Computed values

the gas-phase protolysis IrH(CO)4 + HCl → IrCl(CO)4 + H2 was studied in r2SCAN-D4//ωB97X-D3(BJ) (remark: the same calculation in ωB97M-V missed its lab check on transition metals' reaction enthalpies), where its 298 K reaction enthalpy equals 15.4 kJ mol⁻¹.